Simulation summary

A B atom (in BCl2; bonded to 2 Cl, and to O of the surface) of the adsorbed product of the step O-H* + BCl3 → O-BCl2* + HCl on amorphous SiO2 with 4.1 OH per nm² (coverage 0.69 per nm²) was studied in PBEsol ΔSCF on r2SCAN+rVV10 geometries (remark: not checked against measurements; one small patch, and a learned potential made the glass; the surface is metastable, as it has a lower form; the product may have lower forms), where its XPS chemical shift of B 1s vs. B bonded to 3 Cl in BCl3(g) equals -0.67 eV.
Within PBEsol on HSE06 geometries, the oxygen-vacancy pair (O_N–Vac_Ga) in GaN (charge +1, spin 3/2, about Cs symmetry, nucleus: N with 4 Ga at 1.94 to 1.96 Å, 2.98 Å from the atom with the most spin, mean of 2 alike) (remark: a state with opposed spins is lower; the ground state is unsure) is found to have a ¹⁴N isotropic hyperfine coupling constant of 1.31 MHz, a dipolar hyperfine coupling T of ¹⁴N (A∥ = A_iso + 2T) of 1.11 MHz, a ¹⁴N quadrupole coupling constant e²qQ/h of 0.23 MHz and an integrated spin magnetization in the atom's Voronoi volume of 0.067 electrons.
Within RPBE//rev-vdW-DF2, H transfer from N2H4* to hfac* to form Hhfac* and NH2NH* on the Ir(211) surface (Hhfac: hexafluoroacetylacetone (enol), hfac: hexafluoroacetylacetonate) (remark: not checked against measurements) is found to have a reaction energy at infinite separation of the adsorbed species of 0.16 eV.
the surface reaction CH3CH2C(O)CHCCHCHCH(ads) + O(ads) → CH3CHC(O)CHCCHCHCH(ads) + OH(ads) on Ru(0001) was studied in harmonic transition-state theory on RPBE//rev-vdW-DF2 (remark: the barrier may be too low, as DFT didn't follow the whole path), where its log10 k_fwd (s⁻¹ per site, unit coverages) at 200 °C equals 2.2, its log10 k_fwd (s⁻¹ per site, unit coverages) at 300 °C equals 4.1, its log10 k_fwd (s⁻¹ per site, unit coverages) at 400 °C equals 5.4 and its log10 of the reverse reaction rate per site in s⁻¹ at unit coverages and 300 °C equals 7.3.
Within RPBE + a wind-force scattering model, the Ge solute–vacancy exchange jump into a neighboring Rh site of Rh (Fm-3m, #225) (2.69 Å hop along (0, 0.5, 0.5) in fractional coordinates) (remark: the same calculation in r2SCAN missed its lab check; its sign is often wrong in transition metals) is found to have a wind effective charge–resistivity product K for current along the hop direction (negative if the atom is pushed with the electrons) of 58 μΩ·cm.
Within r2SCAN, hydrogen interstitial (H_i) in amorphous In-Ga oxide with In:Ga = 3:1 (charge state q = +1, hydroxyl with r(O–In) = 2.22, 2.42, 2.46 Å and r(H···O) = 2.58 Å to the next O) (remark: a learned potential made the glass; this method's wavenumbers just missed their lab check) is found to have an O-H stretching frequency in the harmonic approximation of 3644 1/cm, an O-H bond length of 0.973 Å and a Bader charge of H of 0.59 e.
Within r2SCAN+rVV10, one Ru atom on a suspended 1H-MoS2 monolayer having a single upper-face S vacancy, with 4% biaxial tensile strain (deposited from above, final relaxed position, 80 atoms in the periodic sheet) is found to have an ε_HOMO relative to E_vac on the atom's side of -5.53 eV and an ε_LUMO relative to E_vac on the atom's side of -4.88 eV.
Within HSE06 on r2SCAN+rVV10 geometries, monoclinic ZrO2, space group P21/c, doped with magnesium (3.12% of cation sites) and containing 1.56% compensating oxygen vacancies (ε_xx = ε_yy = +3% referred to the polar phase's (001) plane, this phase's own lowest-energy orientation, one SQS realization, Zr31MgO63) (remark: not checked against measurements) is found to have an E_HOMO − E_HOMO(polar Pca2_1 film), anion-aligned of 0.01 eV and a lowest unoccupied level relative to that of the polar Pca21 film, aligned at the anions of -0.02 eV.